| compound | symmetry | method | result |
|---|---|---|---|
| Re6ZnAl2 | I4/mmm | r²SCAN, for its lowest face | surface energy 2.19 J/m^2; Φ 4.03 eV |
| YHfZr7Al3 | Cmmm | r²SCAN, for its lowest face | surface energy 1.29 J/m^2; Φ 3.50 eV |
| Zr$_{8}$Sc$_{4}$CsN$_{15}$ | C2/m, No. 12 | r²SCAN, for its lowest face | surface energy 0.25 J/m^2; ionisation energy (IE) for this crystal face 3.48 eV |